Calculated properties

When Na on Al's site in wurtzite AlN (P63mc) (charge +2, spin 1, about C3v symmetry, nucleus: Al with 4 N at 1.89 Å, 6.08 Å from the atom with the most spin) is calculated with DD-PBE0 on HSE06 geometries (remark: the ground state is unsure; may be spin-contaminated; the isotropic part lacks core polarization), the isotropic ²⁷Al hyperfine coupling a is -5.01 MHz and the axial ²⁷Al hyperfine coupling b (A∥ = a + 2b) is -0.13 MHz.